| Formula | Symmetry | System | Theory | Result |
|---|---|---|---|---|
| TiAl3-type Ga3Nb | - | - | GGA-PBEsol | basal-plane ρλ 51.36 10⁻¹⁶ Ω m² |
| CuMo | #123 | - | GGA-PBEsol | basal-plane ρλ 4.766 10⁻¹⁶ Ω m²; c-axis resistivity–mean free path product 12.23 10⁻¹⁶ Ω m² |
| AlCu2Ag | #187 | - | r²SCAN | basal-plane ρλ 7.843 10⁻¹⁶ Ω m²; c-axis resistivity–mean free path product 8.675 10⁻¹⁶ Ω m² |
| B2 YZn | Pm-3m | -1% biaxial strain in the (001) plane | GGA-PBEsol | basal-plane ρλ 11.57 10⁻¹⁶ Ω m²; c-axis resistivity–mean free path product 9.287 10⁻¹⁶ Ω m²; strain energy 1.389 meV atom⁻¹; ⟨σ_∥⟩ (tension positive) -0.964 GPa |
| hexagonal close-packed Os | - | under an applied pressure of 3 GPa | GGA-PBEsol | basal-plane ρλ 6.349 10⁻¹⁶ Ω m²; c-axis resistivity–mean free path product 4.295 10⁻¹⁶ Ω m² |
| AlNi | R-3m | - | GGA-PBEsol | basal-plane ρλ 11.20 10⁻¹⁶ Ω m²; c-axis resistivity–mean free path product 6.662 10⁻¹⁶ Ω m² |
| Nb2C | #164 | under an applied pressure of 12 GPa | r²SCAN | basal-plane ρλ 23.68 10⁻¹⁶ Ω m²; c-axis resistivity–mean free path product 21.11 10⁻¹⁶ Ω m² |
| fcc Cu | - | (001) biaxial strain, ε = +2.25% | RPBE | basal-plane ρλ 6.922 10⁻¹⁶ Ω m²; c-axis resistivity–mean free path product 7.099 10⁻¹⁶ Ω m²; strain energy 1.613 meV atom⁻¹; ⟨σ_∥⟩ (tension positive) 0.912 GPa |
| D022 NbPd3 | I4/mmm | - | GGA-PBEsol | basal-plane ρλ 11.58 10⁻¹⁶ Ω m²; c-axis resistivity–mean free path product 17.89 10⁻¹⁶ Ω m² |
| gamma-MoC | #187 | - | GGA-PBE | basal-plane ρλ 15.46 10⁻¹⁶ Ω m²; c-axis resistivity–mean free path product 19.20 10⁻¹⁶ Ω m² |
| Ru3Cu | #123 | cell parameters taken from CuAl3 | GGA-PBEsol | basal-plane ρλ 4.332 10⁻¹⁶ Ω m²; c-axis resistivity–mean free path product 9.818 10⁻¹⁶ Ω m² |
| HfNbC2 | P-3m1 | - | r²SCAN | basal-plane ρλ 12.23 10⁻¹⁶ Ω m²; c-axis resistivity–mean free path product 16.77 10⁻¹⁶ Ω m² |
| TaP2 | P6/mmm | - | r²SCAN | basal-plane ρλ 6.227 10⁻¹⁶ Ω m²; c-axis resistivity–mean free path product 4.534 10⁻¹⁶ Ω m² |
| WSiC2 | #156 | cell parameters taken from WAlC2 | GGA-PBEsol | basal-plane ρλ 18.52 10⁻¹⁶ Ω m²; c-axis resistivity–mean free path product 22.32 10⁻¹⁶ Ω m² |
| Al2TiTa | #123 | 1/1 superlattice | GGA-PBEsol | basal-plane ρλ 9.782 10⁻¹⁶ Ω m²; c-axis resistivity–mean free path product 10.37 10⁻¹⁶ Ω m²; VRH Poisson's ratio 0.287; polycrystalline longitudinal sound velocity 5.688 km/s; v_t (polycrystal) 3.108 km/s; Debye temperature from elastic wave velocities 408.8 K |
| bcc W | - | (111) biaxial strain, ε = -1% | r²SCAN | basal-plane ρλ 8.796 10⁻¹⁶ Ω m²; c-axis resistivity–mean free path product 8.831 10⁻¹⁶ Ω m²; strain energy 5.263 meV atom⁻¹; ⟨σ_∥⟩ (tension positive) -5.478 GPa |
| RhCu | P3m1 | - | r²SCAN | basal-plane ρλ 6.675 10⁻¹⁶ Ω m²; c-axis resistivity–mean free path product 9.208 10⁻¹⁶ Ω m² |
| AlB2-type ScB2 | #191 | under an applied pressure of 3 GPa | r²SCAN | basal-plane ρλ 9.812 10⁻¹⁶ Ω m²; c-axis resistivity–mean free path product 11.92 10⁻¹⁶ Ω m² |
| NbTiCN | #160 | - | r²SCAN | basal-plane ρλ 7.182 10⁻¹⁶ Ω m²; c-axis resistivity–mean free path product 13.64 10⁻¹⁶ Ω m² |
| rocksalt NbC | #225 | (001) biaxial strain, ε = +1.6% | GGA-PBEsol | basal-plane ρλ 7.242 10⁻¹⁶ Ω m²; c-axis resistivity–mean free path product 7.154 10⁻¹⁶ Ω m²; strain energy 12.55 meV atom⁻¹; ⟨σ_∥⟩ (tension positive) 11.08 GPa |
| B2 AuZn | Pm-3m | +0.5% uniaxial strain along [111] | GGA-PBEsol | basal-plane ρλ 8.156 10⁻¹⁶ Ω m²; c-axis resistivity–mean free path product 8.025 10⁻¹⁶ Ω m²; strain energy 0.211 meV atom⁻¹; uniaxial stress (tension positive) 0.845 GPa |
| ε-ZrH2 | I4/mmm | - | DFT-LDA | basal-plane ρλ 19.85 10⁻¹⁶ Ω m²; c-axis resistivity–mean free path product 17.88 10⁻¹⁶ Ω m² |
| alpha-Zr | - | (0001) biaxial strain, ε = +2% | GGA-PBE | basal-plane ρλ 15.61 10⁻¹⁶ Ω m²; c-axis resistivity–mean free path product 12.11 10⁻¹⁶ Ω m²; strain energy 8.732 meV atom⁻¹; ⟨σ_∥⟩ (tension positive) 2.893 GPa |
| L12 Cu3Pt | - | uniaxial [001] strain of +2.4%, laterally clamped | r²SCAN | basal-plane ρλ 8.906 10⁻¹⁶ Ω m²; c-axis resistivity–mean free path product 9.192 10⁻¹⁶ Ω m²; strain energy 4.982 meV atom⁻¹; uniaxial stress (tension positive) 5.266 GPa |
| MoTiC | #119 | - | r²SCAN | basal-plane ρλ 17.29 10⁻¹⁶ Ω m²; c-axis resistivity–mean free path product 15.50 10⁻¹⁶ Ω m²; VRH Poisson's ratio 0.288; polycrystalline longitudinal sound velocity 7.131 km/s; v_t (polycrystal) 3.889 km/s; Debye temperature from elastic wave velocities 550.5 K |
| D022-Ga3Ti | #139 | (001) biaxial strain, ε = -0.5% | GGA-PBEsol | basal-plane ρλ 13.92 10⁻¹⁶ Ω m²; c-axis resistivity–mean free path product 15.80 10⁻¹⁶ Ω m²; strain energy 0.606 meV atom⁻¹; ⟨σ_∥⟩ (tension positive) -1.410 GPa |
| TiNb3 | P4/mmm | on the lattice of TiW3 | r²SCAN | basal-plane ρλ 3.988 10⁻¹⁶ Ω m²; c-axis resistivity–mean free path product 5.171 10⁻¹⁶ Ω m² |
| α-Ti | #194 | (0001) biaxial strain, ε = -1.6% | GGA-PBEsol | basal-plane ρλ 13.02 10⁻¹⁶ Ω m²; c-axis resistivity–mean free path product 9.481 10⁻¹⁶ Ω m²; strain energy 5.642 meV atom⁻¹; ⟨σ_∥⟩ (tension positive) -3.321 GPa |
| MoHfN2 | #187 | cell parameters taken from HfNbN2 | r²SCAN | basal-plane ρλ 11.26 10⁻¹⁶ Ω m²; c-axis resistivity–mean free path product 12.85 10⁻¹⁶ Ω m² |
| PtAg2 | P-3m1 | - | optB88-vdW | basal-plane ρλ 7.994 10⁻¹⁶ Ω m²; c-axis resistivity–mean free path product 15.50 10⁻¹⁶ Ω m² |
| TiNbAl2 | I4/mmm | - | r²SCAN | basal-plane ρλ 11.73 10⁻¹⁶ Ω m²; c-axis resistivity–mean free path product 11.00 10⁻¹⁶ Ω m² |
| Rb | Im-3m | +1.6% biaxial strain in the (001) plane, other dimensions held | r²SCAN | basal-plane ρλ 27.08 10⁻¹⁶ Ω m²; c-axis resistivity–mean free path product 27.24 10⁻¹⁶ Ω m²; strain energy 0.762 meV atom⁻¹; ⟨σ_∥⟩ (tension positive) 0.080 GPa |